Within SevenNet-l3i5 (machine-learned potential), a neutral Se-on-Si antisite in KLaSiSe4 in P21 (28-atom cell, from the pure elements) is found to have a formation energy of 2.6 eV. A neutral Ca vacancy in Ca2PtO4 in Cmmm (28-atom cell, from the pure elements) was studied in r2SCAN+D3(BJ), where its formation energy equals 8.4 eV. Within r2SCAN, a neutral C vacancy defect (Vac_C) (next to 3 Ti and 3 Zr) in zirconium tungsten titanium carbide Zr2WTi2C5 in R3m, No. 160 (40-atom cell, chemical potentials of the pure elements) is found to have a formation energy of 1.4 eV. Within PBEsol, neutral Pd on the Se site (Pd_Se) in barium palladium selenide Ba2PdSe in R-3m, No. 166 (28-atom cell, chemical potentials of the pure elements) is found to have a formation energy of 3.4 eV.